Computed values

According to HSE06//r²SCAN+rVV10, the reaction HF(g) → HF(surface, split or whole) on previously adsorbate-free (110) face of rutile-structure TiO2 loaded with 7.8 HF per square nanometer (1.15 nm² surface cell) (remark: not checked against measurements; a rebuilt layer, which a real surface needn't reach; sensitive to the slab's thickness) has a coverage-averaged reaction energy, 0 → this coverage of -0.99 eV and an incremental reaction energy, averaged from 5.2 per nm² up to this coverage of -0.50 eV.
According to rev-vdW-DF2//r²SCAN+rVV10, the reaction OH(surface) + HBr(g) → Br(surface) + H2O(g) on hydroxylated monoclinic HfO2 (001) slab, 7.6 bridging OH per nm², 7.6 OH per nm² replaced by Br (1.05 nm² surface cell) (remark: not checked against measurements) has a coverage-averaged reaction energy, 0 → this coverage of 0.21 eV and an incremental reaction energy, averaged from 5.7 per nm² up to this coverage of 0.58 eV.
According to rev-vdW-DF2//r²SCAN+rVV10, the reaction Br(g) → Br(surface) on initially clean TiN(100) after adsorption of 5.6 Br atoms per nm² (0.71 nm² surface cell) (remark: not checked against measurements) has a coverage-averaged reaction energy, 0 → this coverage of -3.22 eV.
At the rev-vdW-DF2//r²SCAN+rVV10 level, the reaction O(surface) + Br2(g) → 2 Br(surface) + 1/2 O2(g) on previously bare (111) facet of bixbyite-phase In2O3 on which O atoms at an areal density of 0.6 nm⁻² have each been replaced with 2 Br (1.78 nm² surface cell) (remark: not checked against measurements) shows a coverage-averaged reaction energy, 0 → this coverage of -1.66 eV.
At the rev-vdW-DF2//r²SCAN+rVV10 level, the reaction 1/2 Cl2(g) → Cl(surface) on originally adsorbate-free β-Si3N4(10-10) following uptake of 1.5 Cl atoms nm⁻² (1.32 nm² surface cell) (remark: not checked against measurements; a rebuilt layer, which a real surface needn't reach) shows a coverage-averaged reaction energy, 0 → this coverage of -3.13 eV.
At the r²SCAN+rVV10 level, the reaction O(surface) + F2(g) → 2 F(surface) + 1/2 O2(g) on m-ZrO2(-111), clean before modification, with 6.8 O nm⁻² converted to 2 F each (1.33 nm² surface cell) (remark: not checked against measurements) shows a coverage-averaged reaction energy, 0 → this coverage of -5.07 eV.
At the rev-vdW-DF2//r²SCAN+rVV10 level, the reaction NH2(surface) + 1/2 Cl2(g) → Cl(surface) + 1/2 N2(g) + H2(g) on AlN(0001), with NH2 on three in four of the top Al atoms and NH3 on the rest, after replacing 9.0 NH2 per nm² by Cl (1.00 nm² cell) (remark: not checked against measurements; the polar slab has an unscreened field) shows a coverage-averaged reaction energy, 0 → this coverage of -0.69 eV.
At the RPBE//r²SCAN+rVV10 level, the reaction 1/2 F2(g) → F(surface) on initially clean GaN(10-10) after adsorption of 12.2 F atoms per nm² (0.99 nm² surface cell) (remark: not checked against measurements; a rebuilt layer, which a real surface needn't reach) shows a coverage-averaged reaction energy, 0 → this coverage of -2.97 eV and an incremental reaction energy, averaged from 6.1 per nm² up to this coverage of -3.02 eV.